First-principles data

Q: What does HSE06@PBE give for the (010) surface of In2GaP3 (space group Imm2) (18.2 Å film)?
A: The calculated smallest valence-to-conduction band gap at the same k-point is 1.695 eV.

Task: estimate the HSEsol result for a (100) slab of rutile (titanium dioxide) (film thickness 11.5 Å).
Answer: calculated smallest valence-to-conduction band gap at the same k-point 3.615 eV
Measurements on bulk TiO2 (rutile, P42/mnm) find a smallest direct gap of 3.2 eV.

Task: estimate the r²SCAN+D3(BJ) result for BiSbTe3 (space group P21/m).
Answer: calculated smallest valence-to-conduction band gap at the same k-point 0.498 eV

Task: estimate the PBE0@PBE result for the (110) surface of HfS2 (space group I-42d) (5.8 Å film) (remark: doubtful: the cells may differ in a second way, such as a distortion that only some of them made, so their differences needn't come from the stated change).
Answer: calculated smallest valence-to-conduction band gap at the same k-point 3.740 eV